CoNi3GeSi3 (Pm), +1% biaxial strain in the (001) plane by DFT (PBEsol) → maximum distance from Ge to its first-shell neighbors 2.685 angstrom, perpendicular strain ε⊥ along the (001) normal -0.984 %
Ge2Si (Pmn21) by DFT-LDA → maximum distance from Ge to its first-shell neighbors 2.435 angstrom
La2Mn3Ir3Ge4 (P2/m), +1.5% equibiaxial strain in (001) by DFT (PBEsol) → maximum distance from Ge to its first-shell neighbors 2.540 angstrom, perpendicular strain ε⊥ along the (001) normal -1.107 %
Ge2BiSb3Te8 (Cm), uniaxial strain ε = -2.4% along [100] by DFT (PBEsol) → maximum distance from Ge to its first-shell neighbors 3.431 angstrom, mean transverse normal strain 0.643 %
ordered TiSi0.5Ge0.5O4 (Immm), +1.5% equibiaxial strain in (001) by r2SCAN meta-GGA → maximum distance from Ge to its first-shell neighbors 1.923 angstrom, perpendicular strain ε⊥ along the (001) normal -0.338 %
BaZrGe2 (Pmn21) by DFT-LDA → maximum distance from Ge to its first-shell neighbors 3.221 angstrom
ZrGeSiO6 (P2), at 5 GPa by DFT (PBE) → maximum distance from Ge to its first-shell neighbors 1.734 angstrom, volumetric change -5.259 %
ordered Ge0.25Si0.75O2 (Cmmm), -1.5% equibiaxial strain in (010) by DFT (PBE) → maximum distance from Ge to its first-shell neighbors 1.931 angstrom, perpendicular strain ε⊥ along the (010) normal 0.435 %